Simulation summary

[DFT-PBEsol] SrSc2HfO6 [P4/mmm, No. 123] (remark: doubtful): hole mass (harmonic mean over directions) = 0.983 m_e
[DFT-PBEsol] Al4AsSb3 [I-42m]: hole mass (harmonic mean over directions) = 0.183 m_e, shear modulus (Hill average) = 30.86 GPa, Young's modulus (Hill average) = 78.57 GPa, elastic constant C11 = 86.24 GPa, elastic constant C12 = 43.46 GPa
[PBE+D3(BJ)] cubic RbMgF3 (remark: doubtful): hole mass (harmonic mean over directions) = 2.603 m_e
[DFT-PBE] Sn5CdO6 [Cm, No. 8] (remark: doubtful): hole mass (harmonic mean over directions) = 1.430 m_e
[DFT-PBE] ordered Cd0.5Zn0.5Te [P-4m2, No. 115], +2.4% biaxial strain parallel to (110), zero out-of-plane strain: hole mass (harmonic mean over directions) = 0.151 m_e, energy relative to the unstrained cell = 9.945 meV/atom, mean in-plane stress, positive in tension = 1.972 GPa
[DFT-PBEsol] LaPbAlTiO6 [P4/nmm, No. 129] (remark: doubtful): hole mass (harmonic mean over directions) = 0.936 m_e
[DFT-PBEsol] CdF2 [P42/mnm, No. 136], +2.4% biaxial strain parallel to (001) (remark: doubtful): hole mass (harmonic mean over directions) = 2.410 m_e
[r2SCAN+D3(BJ)] Ca3Ga2O5Cl2 [I4/mmm, No. 139]: hole mass (harmonic mean over directions) = 1.428 m_e
[DFT-PBE] LuAl3O6 [R3, No. 146], +0.75% biaxial strain parallel to (11-20) (remark: doubtful): hole mass (harmonic mean over directions) = 2.424 m_e
[DFT-PBEsol] Ga2ScBN4 [Pm, No. 6], in the unit cell of Ga2AlBN4 (remark: doubtful): hole mass (harmonic mean over directions) = 2.506 m_e
[GLLB-SC] InGa2P3 [I-4m2, No. 119], under +6.75% shear between [100] and [001]: hole mass (harmonic mean over directions) = 0.258 m_e
[revPBE] SnC [P3m1]: hole mass (harmonic mean over directions) = 0.195 m_e
[rev-vdW-DF2] ordered MoSe1.75Te0.25 [Cm, No. 8]: hole mass (harmonic mean over directions) = 1.112 m_e
[DFT-PBEsol] LiNbO3 [C2/m], +1% uniaxial strain along [010]: hole mass (harmonic mean over directions) = 1.493 m_e, energy relative to the unstrained cell = 0.588 meV/atom, uniaxial stress, positive in tension = 1.551 GPa
[revTPSS] Ba3Ti2ZrO9 [Cmmm, No. 65], -2.4% biaxial strain parallel to (001) (remark: doubtful): hole mass (harmonic mean over directions) = 1.179 m_e
[vdW-DF-cx] ordered MnPS1.5Se1.5 [R3, No. 146] (remark: doubtful): hole mass (harmonic mean over directions) = 1.149 m_e
[DFT (LDA)] ceria (CeO2), -2% biaxial strain parallel to (111) (remark: doubtful): hole mass (harmonic mean over directions) = 1.320 m_e
[PW91] Ca4ZnO5 [R-3m, No. 166]: hole mass (harmonic mean over directions) = 0.959 m_e
[DFT-PBE] Sc2HfSiO7 [Cm, No. 8]: hole mass (harmonic mean over directions) = 3.158 m_e
[revPBE] ordered In0.2Ga0.4Al0.4As [I-4m2, No. 119]: hole mass (harmonic mean over directions) = 0.076 m_e
[PBE+D3(BJ)] ordered In0.5Ga0.5Se0.5Te0.5 [P3m1, No. 156]: hole mass (harmonic mean over directions) = 0.120 m_e
[DFT-r2SCAN] Cd4SeTe3 [P3m1], -2% biaxial strain in the (0001) plane: hole mass (harmonic mean over directions) = 0.240 m_e, energy relative to the unstrained cell = 7.040 meV/atom, mean in-plane stress, positive in tension = -1.557 GPa
[DFT-PBE] ordered ZnS0.5Te0.5 [P-4m2, No. 115]: hole mass (harmonic mean over directions) = 0.229 m_e
[PBE+U] SbFeO3 [R3c, No. 161]: hole mass (harmonic mean over directions) = 1.727 m_e, largest spin moment on one atom = 4.170 μB